DFT results

[rev-vdW-DF2] AlCl2F* → AlCl2* + F* over the clean Al-terminated D023-ZrAl3(110) surface: Al-F separation at the saddle point for the dissociating bond = 3.19 Å, magnitude of the imaginary frequency at the transition state in the rigid-slab approximation = 75 cm⁻¹, q_ads(TS), net Bader charge = -1.57 e, ZPE correction to the forward barrier = -0.02 eV
[rev-vdW-DF2] surface reaction Al(C2H5)F2_ads → Al(C2H5)F_ads + F_ads on RuAl(110), Al/Ru termination: Al-F separation at the saddle point for the dissociating bond = 2.79 Å, magnitude of the imaginary frequency at the transition state in the rigid-slab approximation = 87 cm⁻¹, q_ads(TS), net Bader charge = -0.14 e, ZPE correction to the forward barrier = -0.02 eV